Heusler HfPd2Sn | r²SCAN | minimum optical phonon frequency ω_min at the Γ point (imaginary modes negative) 89.40 cm^-1
Ag2CdGeS2Te2 in Fmm2 | r²SCAN | minimum optical phonon frequency ω_min at the Γ point (imaginary modes negative) 21.05 cm^-1